DFT results

## surface-fluorinated (-111)-oriented monoclinic ZrO2 (fluorine areal density 18.0 nm⁻²), surface F atom (bonded to 2 Zr; 0.9 Å below the surface's top heavy atom; one of 9 alike)
r²SCAN+rVV10 results
remark: the surface is metastable, as it has a lower form
minimum bond distance r_min(F–Zr): 2.05 Å
distance from F to its farthest bonded Zr neighbor: 2.33 Å